Calculated properties

crystal & space group & case & method & remark & result \\
\hline
PdNiGe₂(010) surface & P2₁/m & 7.0 Å film & GGA-PBEsol & - & work function 4.6 eV \\
Ca2ZnGeSi2 & Pmm2 & Al substituting for Zn, 1 in 4 & PW91 & - & density of states within about 0.4 eV of the Fermi level 0.363 states/eV per atom \\
CdCl₂ & - & V_Cl⁰ center in a sheet, under +0.8% of biaxial strain in its plane, 36-atom cell & HSEsol & doubtful & ionization energy 5.5 eV \\
MnNiP & P-62m & neutral P vacancy (next to 3 Mn and 6 Ni), 27-atom cell, from the pure elements & r²SCAN & doubtful: it includes the strain energy of another functional's geometry & formation energy 1.1 eV \\